[r2SCAN+rVV10] ordered HfS1.75Se0.25 [P3m1], -0.75% (0001) biaxial strain: directionally averaged hole effective mass (harmonic mean) = 0.720 m₀, elastic strain energy = 1.531 meV per atom, average in-plane stress (σ_xx + σ_yy)/2 (tensile > 0) = -1.353 GPa
[vdW-DF] ordered K0.5Na0.5Ta0.5Nb0.5O3 [Pmmm] (remark: doubtful): directionally averaged hole effective mass (harmonic mean) = 1.782 m₀
[PW91] Ba2TiSnO6 [P4/mmm], +2.4% uniaxial strain along [001] (remark: doubtful): directionally averaged hole effective mass (harmonic mean) = 1.444 m₀
[GGA-PBEsol] O6 Pb2 Sn1 Ti1 [P4/mmm] (remark: doubtful): directionally averaged hole effective mass (harmonic mean) = 0.486 m₀
[DFT-LDA] cubic SrTiO3, uniaxial strain ∥ [001]: +1% (remark: doubtful): directionally averaged hole effective mass (harmonic mean) = 1.168 m₀
[GGA-PBE] Ca1 O7 Sr2 Ti2 [I4mm], [001]–[110] shear strain: +1.5% (remark: doubtful: the cells may differ in a second way, such as a distortion that only some of them made, so their differences needn't come from the stated change): directionally averaged hole effective mass (harmonic mean) = 1.367 m₀, elastic strain energy = -0.188 meV per atom, tangential stress = 0.758 GPa
[DFT-LDA] ordered Ba0.5Sr0.5TeO3 [Pm]: directionally averaged hole effective mass (harmonic mean) = 0.585 m₀
[MS2] T1-phase NaNbO3 [Cmcm], -4.5% biaxial strain in the (001) plane: directionally averaged hole effective mass (harmonic mean) = 2.368 m₀
[RPBE] ordered Cd0.25Zn0.75O [Cm], uniaxial strain ∥ [100]: +1%: directionally averaged hole effective mass (harmonic mean) = 0.288 m₀
[vdW-DF2] ordered SrZr0.5Ti0.5O3 [Pmna] (remark: doubtful): directionally averaged hole effective mass (harmonic mean) = 1.886 m₀
[GGA-PBEsol] Li1 Na2 S3 [Amm2], +2% (001) biaxial strain: directionally averaged hole effective mass (harmonic mean) = 0.884 m₀, elastic strain energy = 2.790 meV per atom, average in-plane stress (σ_xx + σ_yy)/2 (tensile > 0) = 1.228 GPa
[AM05] MgCdGa4O8 [F-43m], +2% uniaxial strain along [110], other dimensions held (remark: doubtful): directionally averaged hole effective mass (harmonic mean) = 2.748 m₀